[rev-vdW-DF2] α-cristobalite SiO2(101) with 4.9 single silanols per nm², band of the umbrella of CH3 bonded to Si (3 modes per cell) at the reacting site before the step O-SiMe3* + SiH2Cl2 → O-SiH2Cl* + SiMe3Cl (earlier: SiMe3(NMe2) binds at O-H and loses NMe2 as HNMe2), 1.6 nm² cell (remark: such values missed their lab check in r2SCAN+rVV10): intensity-weighted mean harmonic frequency = 1243 cm^-1